formula	space group	functional	result
AgVS<sub>2</sub>	P6<sub>3</sub>/mmc	DFT (r2SCAN)	second-order elastic constant C<sub>11</sub> 122 GPa; second-order elastic constant C<sub>12</sub> 12.1 GPa; second-order elastic constant C<sub>13</sub> 43.6 GPa; second-order elastic constant C<sub>33</sub> 308 GPa; second-order elastic constant C<sub>44</sub> 12.8 GPa
Ca<sub>2</sub>EuSbBr<sub>3</sub>	P4/mmm	r2SCAN+rVV10	Eu quadrupolar coupling constant C<sub>Q</sub> (absolute value) 362 MHz; highest ν<sub>NQR</sub>(Eu) 109 MHz; V<sub>zz</sub>(Sb) -3.75 ×10²¹ V/m²; asymmetry parameter of the electric field gradient at Sb 0.00; Sb quadrupolar coupling constant C<sub>Q</sub> (absolute value) 49.2 MHz; highest ν<sub>NQR</sub>(Sb) 14.8 MHz